Simulation summary

We ran G₀W₀@r²SCAN on Ba(ClO3)2·H2O (C2/c) and found that its theoretical fundamental band gap from G₀W₀ is 9.09 eV.

When Zn2GeSe4 (I-42m) is calculated with G₀W₀@r²SCAN, the theoretical fundamental band gap from G₀W₀ is 2.88 eV.